DFT results

[PBE] CoWP (001) surface [Pnma], 13.5 Å film: avg. NN distance r_NN = 2.257 Å, height difference between the highest and lowest nuclei in the film = 12.23 Å, minimum interatomic distance = 2.159 Å
[r2SCAN] WRuN [P4/nmm], (100) surface, 4.2 Å film: work function = 4.67 eV
[r2SCAN] Cd2ZnSeTe2 (010) surface [Imm2], 10.9 Å film: ionization potential (IP) = 5.45 eV
[LDA] Re3N [P-6m2], (11-20) surface, 5.6 Å film: work function = 4.92 eV
[PBEsol] Al2PAs (11-20) surface [R3m], 9.9 Å film: ionization potential (IP) = 5.49 eV
[PBE] Al2NP [R3m], neutral O_i center, under -1.5% of biaxial strain in the (0001) plane (on the ordered crystal's own axes), 28-atom cell, from the pure elements (remark: doubtful: it includes the strain energy of another functional's geometry): formation enthalpy = -1.77 eV
[PET-OMAD-S (machine-learned potential)] InGa3PBiSb2 [Cm]: bulk elastic modulus = 49 GPa
[LDA] As2Sb2Se2STe3 [P-1]: calculated bandgap = 0.00 eV